DFT results

Ca3O4Zn in #221 was studied in PBE (remark: doubtful), where its hole conductivity effective mass (directional harmonic mean) equals 1.121 mₑ.

Within PBEsol, a 2D sheet of gallium(II) sulfide (constrained to the GaSe lattice) is found to have an ionisation energy of 6.08 eV.